formula	system	method	remark	result
Al-terminated θ-CuAl2(001)/Ta-terminated TaN(0001) (WC type) coincidence interface with W on the Cu site	one solute atom per 1.08 nm², matched at 3:15 surface cells, rotated by 15°, TaN strained by 0.1% and -3.7%	RPBE	not checked against measurements; an idealized interface, with no sites tried inside the TaN	min E_seg vs. substitutional solute in bulk CuAl2 (E_seg < 0: segregation favored) -1.21 eV
Ti substituting for Al at the coincidence interface of Al-terminated θ-CuAl2(001) with Ti(0001)	one solute atom per 1.08 nm², matched at 3:15 surface cells, rotated by 15°, Ti strained by 0.1% and -3.6%	DFT-r2SCAN	not checked against measurements; an idealized interface, with no sites tried inside the Ti; the partner has distorted; the host has moments that may be an artifact; the interface was relaxed in a higher electronic state	min E_seg vs. substitutional solute in bulk CuAl2 (E_seg < 0: segregation favored) -0.19 eV
In substituting for Al at the Σ5 (310)[001] symmetric tilt grain boundary in θ-CuAl2	substituting for Al 1.6 Å from the boundary plane, one solute atom per 0.91 nm²	DFT-r2SCAN	not checked against measurements	energy change on moving the solute from a substitutional site in bulk CuAl2 to the segregation site -0.14 eV